First-principles data

Within DFT (r2SCAN), an H atom (neighbours In at 1.87 Å (which has 4 O), In at 1.87 Å (5 O); nearest O at 2.61 and 2.71 Å) at an O vacancy holding two H (charge 0; as two H on metals; the missing O was bonded to 2 In and 1 Ga; nearest metals In at 1.8 Å, In at 2.1 Å, Ga at 2.9 Å, In at 3.2 Å and In at 3.5 Å) in amorphous InGaZnO_x (In/Ga/Zn molar ratio 10/1/1) (remark: such values missed their lab check, which had only other elements; a learned potential made the glass) is found to have a C_Q(²H) of 0.072 MHz and a η (EFG) of 0.08.